* UCrO4 (space group P21/c), (001) surface, 5.3 Å film: r2SCAN meta-GGA (remark: doubtful: it includes the strain energy of another functional's geometry) E_surf 1.20 J/m2